Simulation summary

r2SCAN on HSE06 geometries run on alpha-alumina, O-site vacancy, charge -1, spin 1/2, about C1 symmetry, nucleus: Al with 5 O at 1.89 to 2.04 Å, with the most spin (remark: this charge is never the stable one) finished: quadrupole coupling constant CQ(²⁷Al) = -9.29 MHz, net unpaired spin inside the atomic Voronoi polyhedron = 0.236 electrons